First-principles data

Compound	Functional	Remark	Result
Ba0.5Pb0.5Zr0.5Ge0.5O3/LaxY1−xInO3 (x = 0.5) heterostructure, coherently strained to (001)-oriented La0.5Y0.5InO3	a dielectric-dependent hybrid + spin-orbit coupling	-	valence band offset E_v(first layer) − E_v(second layer) 0.166 eV; computed energy gap of the first layer 4.511 eV; computed energy gap of the second layer 4.759 eV
LaScO3/BaxPb1−xTiO3 (x = 0.5) heterostructure, coherently strained to (001)-oriented LaScO3	a dielectric-dependent hybrid + spin-orbit coupling	-	valence band offset E_v(first layer) − E_v(second layer) -0.737 eV; computed energy gap of the first layer 6.168 eV; computed energy gap of the second layer 2.646 eV
KTaO3/KNbO3 on LaGaO3(001)	a dielectric-dependent hybrid + spin-orbit coupling	-	valence band offset E_v(first layer) − E_v(second layer) -0.198 eV; computed energy gap of the first layer 3.861 eV; computed energy gap of the second layer 2.989 eV
Ba0.5Pb0.5Zr0.5Sn0.5O3/La0.5Y0.5Sc0.75In0.25O3 heterostructure, coherently strained to (001)-oriented Ba0.5Pb0.5Zr0.5Sn0.5O3	a dielectric-dependent hybrid + spin-orbit coupling	-	valence band offset E_v(first layer) − E_v(second layer) 0.100 eV; computed energy gap of the first layer 4.588 eV; computed energy gap of the second layer 6.155 eV
AlxGa1−xAs (x = 0.5625)/Si0.0625Ge0.875Sn0.0625 heterostructure, coherently strained to (110)-oriented Ge	HSE06 + spin-orbit coupling	-	valence band offset E_v(first layer) − E_v(second layer) -1.017 eV; computed energy gap of the first layer 1.941 eV; computed energy gap of the second layer 0.595 eV
Al0.6875Ga0.3125P0.8125Sb0.1875/Zn0.75Cd0.25S0.625Se0.375 heterostructure, coherently strained to (110)-oriented Ge	HSE06 + spin-orbit coupling	-	valence band offset E_v(first layer) − E_v(second layer) 0.955 eV; computed energy gap of the first layer 1.668 eV; computed energy gap of the second layer 2.364 eV
β-Ga2O3/β-(AlxIn1−x)2O3 (x = 0.75) heterostructure, coherently strained to (010)-oriented β-Ga2O3	a dielectric-dependent hybrid + spin-orbit coupling	this method failed a lab check: barrier for holes	valence band offset E_v(first layer) − E_v(second layer) 0.225 eV
β-AlxIn1−xGaO3 (x = 0.75)/β-(AlxGa1−x)2O3 (x = 0.125) heterostructure, coherently strained to (−201)-oriented β-Ga2O3	a dielectric-dependent hybrid + spin-orbit coupling	this method failed a lab check: barrier for holes	valence band offset E_v(first layer) − E_v(second layer) 0.093 eV